Q: What does rev-vdW-DF2 give for the band of the rock of SiH3 bonded to Ge (2 modes per cell) at the reacting site after the step SiH4(g) → SiH3* + H* (at neighbouring atoms of two dimers in one row (bare Si and bare Ge)) on clean Si(001)-2×1 (2.4 nm² cell) (remark: not checked against measurements; the product may have lower forms)?
A: The IR intensity per cell with the field normal to the surface is 0.6 km/mol.

Q: What does DFT-PBEsol give for the band of the N-H stretch of weakly hydrogen-bonded NH bonded to two Si (one mode per cell) at the reacting site after the step N-H* + Si(nPr)Cl3 → N-Si(nPr)Cl2* + HCl on β-Si₃N₄(0001) with surface densities of 6.0 nm⁻² for NH₂ and 6.0 nm⁻² for NH (1.5 nm² surface cell) (remark: not checked against measurements; the product may have lower forms)?
A: The IR intensity per cell with the field normal to the surface is 22 km/mol.

Task: estimate the DFT-PBEsol result for the band of the Si-O stretch of OH bonded to Hf and Si (mixed with the bend of OH bonded to Si; one mode per cell) at the reacting site after the step O-H* + HfCl4 → O-HfCl3* + HCl on amorphous SiO₂ with 4.1 OH/nm² (1.5 nm² surface cell) (remark: not checked against measurements; one small patch, and a learned potential made the glass; the product may have lower forms).
Answer: IR intensity per cell with the field normal to the surface 16 km/mol

Task: estimate the DFT-PBEsol result for the band of the Si-H stretch of SiH2 bonded to Ge and Si (2 modes per cell) at the reacting site after the step Si2H6(g) → Si2H5* + H* (at two bonded surface atoms (bare Ge and bare Ge)) on otherwise H-covered Ge(110) (1.4 nm² cell) (remark: not checked against measurements; the product may have lower forms).
Answer: IR intensity per cell with the field normal to the surface 6.1 km/mol

Q: What does DFT-PBEsol give for the band of the skeletal bend at Hf bonded to F and six O (mixed with the Hf-O stretch of OH bonded to two Hf; skeletal bend at OH bonded to two Hf; the 4th highest in wavenumber of 4 such; one mode per cell) at the reacting site after the step O-H* + WF6 → O-WF5* + HF on hydroxylated monoclinic HfO₂(1̄11) slab carrying 2.3 bridging and 2.3 terminal OH groups per square nanometer (1.3 nm² surface cell) (remark: not checked against measurements; the product may have lower forms; less sure, as it couples to atoms that were held)?
A: The IR intensity per cell with the field normal to the surface is 0.3 km/mol.

Q: What does r2SCAN+rVV10 give for the band of the bend of OH bonded to two Al and Hf (the higher in wavenumber of 2 such; 2 modes per cell) at the reacting site after the step O-H* + HfCl4 → O-HfCl3* + HCl on hydroxylated α-Al₂O₃(0001) slab bearing 15.3 bridging OH per square nanometer of surface (1.4 nm² surface cell) (remark: not checked against measurements; the product may have lower forms)?
A: The IR intensity per cell with the field normal to the surface is 110 km/mol.